First-principles data

1. 4H polytype of SiC (P6₃mc) with vanadium substituted for 6.25% of its silicon atoms (3.0×10²¹ dopants per cm³), periodic array of neutral dopants, site beside 4 C (quasi-cubic), at the undoped r2SCAN lattice, no spin-orbit coupling: TASK on r2SCAN geometries (remark: not checked against measurements) vanadium character of the conduction band edge 21 %, energy of the minority-spin conduction band edge relative to the majority-spin edge 0.033 eV